First-principles data

BaAl$_{2}$ZrO$_{6}$ (#155) by vdW-DF => electron effective mass m* 1.61 mₑ
In$_{2}$Ge$_{2}$O$_{7}$ (#227), under biaxial strain of +3.6% in the (001) plane, other dimensions fixed by GLLB-SC => electron effective mass m* 0.21 mₑ
beta-tridymite SiO2 (P63/mmc), at 2 GPa by r2SCAN => electron effective mass m* 0.61 mₑ; vs experimental value: SiO2 (amorphous): electron mass = 0.5 m_e (film, tunnelling effective mass, thermally grown thin oxide, Fowler-Nordheim tunnelling)
ordered WS$_{0.5}$Se$_{1.5}$ (#156) by LDA => electron effective mass m* 0.44 mₑ
AlNbO$_{4}$ (#60) by LDA (remark: doubtful) => electron effective mass m* 0.98 mₑ
cubic perovskite BaTiO$_{3}$, +4.5% [001] uniaxial strain by WC => electron effective mass m* 0.60 mₑ; vs experimental value: BaTiO3 (P4mm): electron mass = 6.5 m_e (n-type)
WSeS (#187) by PBE => electron effective mass m* 0.57 mₑ
LaTaN$_{2}$O (#69) by r2SCAN => electron effective mass m* 0.38 mₑ
CuAlAsCl (#160), (0001)-plane biaxial strain: +2.4% by vdW-DF-cx => electron effective mass m* 0.18 mₑ
HgBe$_{3}$S$_{4}$ (#8) by PBE => electron effective mass m* 0.27 mₑ
Cs$_{3}$AlO$_{3}$ (#14), +3% shear deformation between [100] and [010] by PBEsol => electron effective mass m* 0.41 mₑ
CsInS$_{2}$ (#122) by PBEsol => electron effective mass m* 0.35 mₑ